bare tungsten(110), reaction Hf(NMe2)4 → Hf(NMe2)3* + NMe2* (Hf(NMe2)4 = tetrakis(dimethylamido)hafnium) at a full inhibitor layer of butyltrihydroxysilane (bound by Si(nBu)(OH)3 → SiC4H11O3* + ½ H2; 5.4 per nm²), less one molecule per cell,, at a gas pressure of 10 Pa, in a 1.48 nm² simulation cell / transition-state theory on rev-vdW-DF2//r2SCAN+rVV10 (remark: not checked against measurements; from a constrained structure, not a true saddle; the final products' energy is unknown; the inhibitors move aside, over an unknown barrier; the reference layer relaxed to a lower form; with estimated vibrations) / log10 of the net rate per site in s⁻¹, ignoring competing reactions (150 °C) -69.0 / log10 of the net rate per site in s⁻¹, ignoring competing reactions (250 °C) -57.1 / log10 of the net rate per site in s⁻¹, ignoring competing reactions (350 °C) -49.1
amorphous Si3N4 with 4.3 NH2 and 4.3 NH per nm², reaction N-H* + Ru(EtCp)2 → N-Ru(EtCp)* + EtCpH (Ru(EtCp)2 = bis(ethylcyclopentadienyl)ruthenium) at a full inhibitor layer of phenol (bound by phenol → C6H5O* + H*; 1.7 per nm²), less one molecule per cell,, 1.16 nm² cell / ωB97M-V//r2SCAN+rVV10 (remark: not checked against measurements; its edge-sharing tetrahedra may be unusually reactive; one patch of a glass that a learned potential made; the slab has a lower form) / reaction energy (from the separated reactants to the adsorbed products) 0.92 eV / reaction energy (from the separated reactants to the separated products) 2.16 eV
F-terminated amorphous Al2O3 (7.2 F nm⁻²), reaction Ru(tmm)(CO)3 → Ru(tmm)(CO)2* + CO (Ru(tmm)(CO)3 = tricarbonyl(trimethylenemethane)ruthenium) at a full inhibitor layer of (dimethylamino)trimethylsilane (bound by SiMe3(NMe2) → SiMe3(NMe2)*; 0.9 per nm²), lateral cell area: 1.11 nm² / ωB97M-V//r2SCAN+rVV10 (remark: not checked against measurements; one patch of a glass that a learned potential made; the slab has a lower form) / transition-state energy (relative to the separated reactants) 0.72 eV / activation barrier (from the adsorbed state) 1.66 eV / shift of the transition-state energy by the inhibitor (inhibited less uninhibited surface, each at its best site) 0.22 eV / reaction energy (from the separated reactants to the adsorbed products) 0.54 eV / reaction energy (from the separated reactants to the separated products) 0.76 eV
clean TiN(100), Mo(CO)6 adsorbed on a full inhibitor layer of 1-octanethiol (bound by OctSH → C8H17S* + ½ H2; 5.6 per nm²), less one molecule per cell,, lateral cell area: 1.78 nm² / transition-state theory on rev-vdW-DF2//r2SCAN+rVV10 (remark: not checked against measurements; its electronic state is in doubt; the reference layer relaxed to a lower form; with estimated vibrations) / log10 of the rate constant of molecular desorption in s⁻¹ (150 °C) 12.5
bare platinum(111), reaction Hf(NMe2)4 → C8H23HfN4* + H* (by C-H scission; Hf(NMe2)4 = tetrakis(dimethylamido)hafnium) at a full inhibitor layer of butanal (bound by butanal → C4H7O* + ½ H2; 5.4 per nm²), less one molecule per cell,, at a gas pressure of 10 Pa, in a 1.67 nm² simulation cell / transition-state theory on rev-vdW-DF2//r2SCAN+rVV10 (remark: not checked against measurements; a product has no bond to the surface, and might desorb; assumes that the H is carried off; the reference layer relaxed to a lower form; with estimated vibrations) / log10 of the net rate per site in s⁻¹, ignoring competing reactions (150 °C) -11.0 / log10 of the net rate per site in s⁻¹, ignoring competing reactions (250 °C) -10.1 / log10 of the net rate per site in s⁻¹, ignoring competing reactions (350 °C) -9.4
native cobalt oxide, modelled as wurtzite CoO(0001) with 5.7 bridging OH/nm², reaction [C4H9O3P]* + Ru(tmm)(CO)3 → [C4H9O3P]Ru(tmm)(CO)2* + CO (Ru(tmm)(CO)3 = tricarbonyl(trimethylenemethane)ruthenium) at a full inhibitor layer of butylphosphonic acid (bound by BuPO3H2 → PC4H10O3* + H*; 2.8 per nm²), less one molecule per cell,, at a gas pressure of 10 Pa, in a 1.40 nm² simulation cell / transition-state theory on HSE06-D3(BJ)//r2SCAN+rVV10 (remark: not checked against measurements; an unconfirmed saddle; with estimated vibrations) / log10 of the net rate per site in s⁻¹, ignoring competing reactions (150 °C) -13.6 / log10 of the net rate per site in s⁻¹, ignoring competing reactions (250 °C) -11.1 / log10 of the net rate per site in s⁻¹, ignoring competing reactions (350 °C) -9.3
amorphous HfO2 with 6.7×10¹⁴ OH/cm², reaction O-H* + Hf(NMe2)4 → O-Hf(NMe2)3* + HNMe2 (Hf(NMe2)4 = tetrakis(dimethylamido)hafnium) at a full inhibitor layer of butyltrihydroxysilane (bound by Si(nBu)(OH)3 + OH* → SiC4H11O3* + H2O; 4.2 per nm²), at a gas pressure of 10 Pa, in a 1.19 nm² simulation cell / transition-state theory on HSE06-D3(BJ)//r2SCAN+rVV10 (remark: not checked against measurements; from a constrained structure, not a true saddle; one patch of a glass that a learned potential made; other bonds change too; the final products' energy is unknown; the reference layer relaxed to a lower form; with estimated vibrations) / log10 of the net rate per site in s⁻¹, ignoring competing reactions (150 °C) -66.7 / log10 of the net rate per site in s⁻¹, ignoring competing reactions (250 °C) -55.0 / log10 of the net rate per site in s⁻¹, ignoring competing reactions (350 °C) -47.0
bare Cu(111), reaction [C8H20NSi]* + Ru(EtCp)2 → EtCp* + [C8H20NSi]Ru(EtCp)* (Ru(EtCp)2 = bis(ethylcyclopentadienyl)ruthenium) at a full inhibitor layer of butyl(dimethylamino)dimethylsilane (bound by SiMe2(nBu)(NMe2) → SiC8H20N* + ½ H2; 1.3 per nm²), less one molecule per cell,, 1.48 nm² cell / rev-vdW-DF2//r2SCAN+rVV10 (remark: not checked against measurements; from a constrained structure, not a true saddle) / transition-state energy (relative to the separated reactants) 3.74 eV / activation barrier (from the adsorbed state) 4.68 eV